Calculated properties

Formula	Case	Functional	Result
gas-phase reaction Si(CH3)3(N(CH3)2) + Si(OH)(NH2)3 → Si(CH3)3(OSi(NH2)3) + HN(CH3)2	second reactant: a molecular model of a silanol on nitride; surface modeled: silicon nitride	ωB97M-V//ωB97X-D3(BJ)	κ_Eck at 100 °C for the highest-lying TS 1; κ_Eck at 200 °C for the highest-lying TS 1; κ_Eck at 300 °C for the highest-lying TS 1; κ_Eck at 400 °C for the highest-lying TS 1
gas-phase protolysis Si(CH3)3(N(CH3)2) + CH3OH → Si(CH3)3(OCH3) + HN(CH3)2	-	ωB97M-V//ωB97X-D3(BJ)	κ_Eck at 100 °C for the highest-lying TS 1.2; κ_Eck at 200 °C for the highest-lying TS 1.1; κ_Eck at 300 °C for the highest-lying TS 1.1; κ_Eck at 400 °C for the highest-lying TS 1.1
gas-phase oxidative addition Rh(C2H4)2(acac) + SiH4 → RhH(C2H4)2(SiH3)(acac)	acac: acetylacetonate	ωB97M-V//ωB97X-D3(BJ)	κ_Eck at 100 °C for the highest-lying TS 1; κ_Eck at 200 °C for the highest-lying TS 1; κ_Eck at 300 °C for the highest-lying TS 1; κ_Eck at 400 °C for the highest-lying TS 1
gas-phase protolysis CoCp2 + HI → CoCpI + CpH	-	ωB97M-V//ωB97X-D3(BJ)	Eckart tunneling factor at the highest transition state (100 °C, quartet path) 1; Eckart tunneling factor at the highest transition state (200 °C, quartet path) 1; Eckart tunneling factor at the highest transition state (300 °C, quartet path) 1; Eckart tunneling factor at the highest transition state (400 °C, quartet path) 1